{"formula": "ScHf2N", "sg": "Immm", "xc": "r²SCAN", "mean atomic volume [Å3/atom]": 17.5}
{"formula": "Mn5Fe3C4", "sg": "Amm2", "case": "(001) surface", "xc": "r²SCAN", "surface energy per unit area [J m-2]": 2.01}
{"formula": "Ba2LaAg2", "sg": "P2_1/m", "xc": "r²SCAN", "calculated VBM–CBM gap [eV]": 0.00}
{"formula": "LiAl(CO3)2·10H2O", "sg": "P-1", "xc": "r2SCAN+rVV10", "mean atomic volume [Å3/atom]": 7.6}
{"formula": "InTiO", "sg": "P321", "xc": "r²SCAN", "largest atomic magnetic moment [Bohr magnetons]": 0.90, "magnetic polarization J [T]": 0.00, "absolute value of the spin polarization at EF [%]": 0.00, "energy gain of the FM state over the most stable alternative spin configuration [meV per magnetic atom]": -10}
{"formula": "YMo4N5", "sg": "Pbcm", "xc": "r²SCAN", "density ρ [g/cm³]": 7.01, "energy relative to the most stable decomposition products [meV atom⁻¹]": 206, "cohesive energy (E_coh) [eV/atom]": 5.70, "Fermi-level density of states [per eV per atom]": 0.21}
{"formula": "CuV8O20", "sg": "Amm2", "xc": "r²SCAN", "bulk modulus B0 [GPa]": 67}
{"formula": "ScGe3As5", "sg": "P3m1", "xc": "r2SCAN+rVV10", "remark": "the magnetic order is undecided", "largest atomic magnetic moment [Bohr magnetons]": 0.06, "magnetic polarization J [T]": 0.00, "absolute value of the spin polarization at EF [%]": 1}
{"formula": "ZnFeAuSe3", "sg": "P21", "xc": "r2SCAN+rVV10", "ΔEf [eV/atom]": -0.39}
{"formula": "Sr2Cu2IrO5", "sg": "Pnnm", "xc": "r²SCAN", "largest atomic magnetic moment [Bohr magnetons]": 0.67, "magnetic polarization J [T]": 0.00, "absolute value of the spin polarization at EF [%]": 0.00, "energy gain of the FM state over the most stable alternative spin configuration [meV per magnetic atom]": -20}
{"formula": "LaBiSnS5", "sg": "P2/m", "xc": "r2SCAN+rVV10", "mean atomic volume [Å3/atom]": 22.8}
{"formula": "GaGe14As(2 1 1) surface", "sg": "F-43m", "xc": "r²SCAN", "surface energy per unit area [J m-2]": 1.00}
{"formula": "ZnBe2Se3", "sg": "Cc", "xc": "r2SCAN+rVV10", "ΔEf [eV/atom]": -0.89}
{"formula": "CoIr2S4", "sg": "Fd-3m", "xc": "r²SCAN", "ΔEf [eV/atom]": -0.52}
{"formula": "Cr6CN3", "sg": "R3", "xc": "GGA-PBEsol", "mean atomic volume [Å3/atom]": 8.9}
{"formula": "CaNiN2", "sg": "C2/m", "xc": "r²SCAN", "remark": "the magnetic order is undecided", "largest atomic magnetic moment [Bohr magnetons]": 0.28, "magnetic polarization J [T]": 0.00, "absolute value of the spin polarization at EF [%]": 0.00, "energy gain of the FM state over the most stable alternative spin configuration [meV per magnetic atom]": -2}